crystal & space group & method & shear modulus G [GPa] & tensile modulus [GPa] & Poisson's coefficient ν & D_calc [g/cm^3] & bulk modulus (K) [GPa] & universal anisotropy index A^U & measured \\
\hline
Mn₆O₁₁F & Amm2, #38 & r²SCAN+U & 106 & 274 & 0.29 & 5.08 & 221 & 1.9 & - \\
Ba2Ca2BiSbS & I4mm & r²SCAN+rVV10 & 25.3 & 62.0 & 0.23 & 4.80 & 37.7 & 0.72 & - \\
Sb₂S₆O₂₁ & P1̄, #2 & r²SCAN+rVV10 & 15.5 & 38.9 & 0.25 & 3.35 & 25.1 & 1.8 & - \\
MnGe₂ & I4/mcm, #140 & r²SCAN & 65.7 & 158 & 0.20 & 7.29 & 88.1 & 0.39 & - \\
Sc3MnGa2 & Cmmm & r²SCAN & 40.2 & 103 & 0.28 & 4.82 & 78.5 & 2.5 & - \\
AgLa₂O₄ & I4/mmm, #139 & r²SCAN & 55.4 & 146 & 0.31 & 7.00 & 125 & 1.8 & - \\
TiZrPb₂O₆ & R3, #146 & r²SCAN & 32.0 & 86.0 & 0.34 & 7.93 & 88.5 & 10 & PbZr0.5Ti0.5O3 (alloy): shear modulus 30 GPa (ceramic, sample possibly porous), bulk modulus 76 GPa (ceramic, sample possibly porous) \\
kesterite SnZnAg₂Te₄ & - & r²SCAN+rVV10 & 15.3 & 41.4 & 0.35 & 5.98 & 46.6 & 0.92 & - \\
Ag8Te3Se & P1 & r²SCAN & 11.1 & 30.6 & 0.37 & 7.84 & 36.9 & 1.3 & - \\
Fe₆La₁₂Ge & Im3̄, #204 & r²SCAN & 11.1 & 30.1 & 0.36 & 6.43 & 35.6 & 0.51 & - \\
La3Rh7Zn2 & R-3m & r²SCAN & 45.3 & 123 & 0.36 & 9.79 & 146 & 0.90 & - \\
GaP3O9 & Cc & r²SCAN & 53.9 & 129 & 0.19 & 3.26 & 67.6 & 0.25 & - \\